Relaxed structures from a DFT study of the aqueous cleavage of the Si-Si bond of SiF3-Si(SiH3)2GeH3 (a cluster model of SiGe) by F⁻; 3 further explicit waters

They can include metastable forms and fragments. Learned potentials proposed many of the starting structures.

The reactants' complex (4 F, 1 Ge, 15 H, 3 O and 4 Si atoms, charge -1, singlet), relaxed in B3LYP-D4 in a continuum of water:
27
pbc="F F F"
F 2.95 1.844 -1.866
Si 1.377 1.799 -1.412
F 1.252 3.299 -0.838
F 0.712 1.748 -2.881
Si 1.27 -0.018 0.033
Si -0.083 -1.694 -0.903
Si 3.463 -0.842 0.169
Ge 0.644 0.782 2.2
F -2.289 0.102 0.314
O -2.65 -1.196 2.53
O -3.988 -0.832 -1.419
O -1.042 1.938 -0.903
H -1.01 -1.174 -1.934
H -0.816 -2.447 0.141
H 0.841 -2.651 -1.577
H 3.503 -2.018 1.078
H 3.949 -1.272 -1.169
H 4.39 0.192 0.702
H 1.855 1.517 2.813
H 0.305 -0.42 3.104
H -0.551 1.747 2.16
H -2.479 -0.691 1.689
H -1.808 -1.167 3.006
H -3.451 -1.259 -2.103
H -3.323 -0.487 -0.762
H -1.534 1.208 -0.409
H -1.485 1.993 -1.763

The products' complex (4 F, 1 Ge, 15 H, 3 O and 4 Si atoms, charge -1, singlet), relaxed in B3LYP-D4 in a continuum of water:
27
pbc="F F F"
F 1.135 -0.866 2.839
Si -0.148 -1.87 2.647
F -0.836 -2.421 4.032
F 0.907 -3.192 2.659
Si 0.91 0.704 -0.754
Si 1.327 -1.479 -1.494
Si 2.917 1.913 -0.723
Ge -0.636 1.787 -2.226
F -1.179 -0.491 2.748
O -0.725 -2.311 1.174
O -2.524 1.371 1.249
O -2.643 -0.943 -0.251
H 2.136 -1.399 -2.742
H 0.07 -2.203 -1.815
H 2.102 -2.26 -0.496
H 2.686 3.325 -0.313
H 3.523 1.917 -2.081
H 3.897 1.31 0.221
H -1.786 0.842 -2.632
H -1.252 3.03 -1.548
H 0.075 2.246 -3.516
H -1.408 -1.752 0.734
H -2.322 -0.796 -1.154
H -1.936 0.851 1.835
H -1.949 2.037 0.841
H -2.67 -0.045 0.155
H 0.33 0.696 0.611

An intermediate (4 F, 1 Ge, 15 H, 3 O and 4 Si atoms, charge -1, singlet), relaxed in B3LYP-D4 in a continuum of water:
27
pbc="F F F"
F 0.899 3.299 -0.941
Si 0.116 1.859 -0.832
F -0.204 2.197 0.842
F -1.504 1.999 -1.122
Si 1.245 -0.123 -0.288
Si 3.444 0.102 -1.068
Si 1.328 -0.552 2.01
Ge 0.351 -2.038 -1.417
F 0.381 1.572 -2.492
O -2.821 -1.133 0.971
O -3.191 -0.284 -1.651
O -2.372 1.272 2.218
H 4.262 -1.082 -0.688
H 3.471 0.223 -2.55
H 4.099 1.311 -0.498
H 1.952 0.581 2.746
H 2.135 -1.772 2.287
H -0.032 -0.775 2.568
H -0.099 -1.687 -2.85
H 1.43 -3.141 -1.514
H -0.853 -2.64 -0.663
H -2.634 -0.294 1.46
H -1.975 -1.606 0.957
H -3.082 -0.62 -0.73
H -2.66 0.529 -1.659
H -1.584 1.638 1.763
H -2.1 1.166 3.142

An intermediate (4 F, 1 Ge, 15 H, 3 O and 4 Si atoms, charge -1, singlet), relaxed in B3LYP-D4 in a continuum of water:
27
pbc="F F F"
F 0.347 -1.457 1.728
Si -0.882 -0.255 1.868
F -2.138 -1.386 1.796
F -0.787 -0.408 3.549
Si -0.94 0.075 -0.528
Si 0.275 -1.448 -1.828
Si -3.124 -0.084 -1.36
Ge -0.198 2.229 -1.278
F -1.91 1.092 2.062
O 2.938 -1.931 1.102
O 2.803 0.763 0.694
O 0.603 1.043 2.065
H 1.746 -1.269 -1.672
H -0.017 -1.32 -3.286
H -0.032 -2.858 -1.453
H -3.683 -1.458 -1.203
H -3.214 0.249 -2.812
H -4.055 0.842 -0.652
H 1.344 2.32 -1.403
H -0.762 2.621 -2.667
H -0.62 3.353 -0.299
H 2.989 -2.47 0.298
H 1.982 -1.889 1.32
H 2.618 0.961 -0.237
H 2.968 -0.213 0.731
H 0.306 1.962 1.962
H 1.442 0.936 1.505

An intermediate (4 F, 1 Ge, 15 H, 3 O and 4 Si atoms, charge -1, singlet), relaxed in B3LYP-D4 in a continuum of water:
27
pbc="F F F"
F -1.031 -1.531 3.452
Si -0.912 0.136 3.484
F -2.447 0.283 2.964
F -0.68 0.119 5.094
Si 0.186 -0.918 -1.547
Si -0.723 -1.652 -3.587
Si -1.621 0.471 -0.96
Ge 1.538 0.847 -2.483
F -0.711 1.796 3.442
O 1.305 -2.049 1.33
O 1.628 1.965 1.366
O 0.409 0.003 2.412
H 0.265 -2.421 -4.409
H -1.249 -0.596 -4.51
H -1.87 -2.593 -3.385
H -2.776 -0.307 -0.411
H -2.213 1.309 -2.053
H -1.267 1.446 0.116
H 2.755 0.326 -3.303
H 0.843 1.876 -3.426
H 2.197 1.743 -1.385
H 1.015 -1.885 0.381
H 0.844 -2.861 1.6
H 1.088 2.771 1.405
H 1.774 1.809 0.414
H 0.887 0.822 1.997
H 0.766 -0.91 2.004

An intermediate (4 F, 1 Ge, 15 H, 3 O and 4 Si atoms, charge -1, singlet), relaxed in B3LYP-D4 in a continuum of water:
27
pbc="F F F"
F -2.595 1.322 -0.679
Si -1.028 1.658 -0.034
F 0.536 2.045 0.627
F -1.144 3.21 -0.576
Si -0.092 -0.026 -1.377
Si -0.142 -2.037 -0.177
Si -1.36 -0.356 -3.317
Ge 2.184 0.392 -1.978
F -0.898 -2.194 3.842
O -1.58 1.399 1.536
O 2.233 0.493 2.093
O -0.126 0.063 3.412
H -1.498 -2.288 0.382
H 0.827 -2.013 0.95
H 0.208 -3.19 -1.053
H -2.691 -0.94 -3.001
H -1.583 0.926 -4.039
H -0.671 -1.285 -4.255
H 2.66 -0.584 -3.078
H 3.127 0.224 -0.767
H 2.366 1.828 -2.52
H -0.691 0.539 2.752
H -2.515 1.149 1.578
H 1.728 1.068 1.479
H 2.533 -0.245 1.54
H 0.782 0.098 3.019
H -0.571 -1.257 3.638

An intermediate (4 F, 1 Ge, 15 H, 3 O and 4 Si atoms, charge -1, singlet), relaxed in B3LYP-D4 in a continuum of water:
27
pbc="F F F"
F -1.25 0.436 4.834
Si -0.916 0.201 3.254
F -1.568 1.252 2.191
F -2.261 -0.804 3.11
Si 0.314 -0.664 -1.525
Si 0.589 -1.3 -3.767
Si -1.915 -1.346 -1.244
Ge -0.089 1.687 -1.867
F 0.435 1.224 3.411
O 2.203 1.907 1.45
O 2.081 -0.635 1.088
O 0.112 -1.023 2.752
H 1.871 -0.791 -4.345
H -0.478 -0.843 -4.712
H 0.645 -2.786 -3.927
H -2.037 -2.833 -1.119
H -2.863 -0.968 -2.34
H -2.52 -0.795 0.006
H -1.291 2.09 -2.772
H -0.331 2.44 -0.526
H 1.138 2.407 -2.498
H 1.745 2.34 0.71
H 1.541 1.878 2.173
H 1.58 -0.755 0.163
H 2.229 0.381 1.175
H -0.333 -1.86 2.544
H 1.37 -0.841 1.783

A reactant or product on its own (3 F, 1 Ge, 9 H and 4 Si atoms, singlet), relaxed in B3LYP-D4 in a continuum of water:
17
pbc="F F F"
F 0.516 -2.993 -0.996
Si -0.674 -1.929 -0.809
F -1.766 -2.699 0.082
F -1.349 -1.82 -2.262
Si 0.023 0.099 0.058
Si -1.911 1.394 0.37
Si 1.114 -0.39 2.079
Ge 1.504 1.04 -1.581
H -2.817 0.732 1.342
H -2.616 1.566 -0.925
H -1.513 2.725 0.894
H 2.272 -1.282 1.822
H 1.592 0.88 2.681
H 0.175 -1.057 3.017
H 0.736 1.273 -2.895
H 2.679 0.077 -1.828
H 2.037 2.382 -1.048
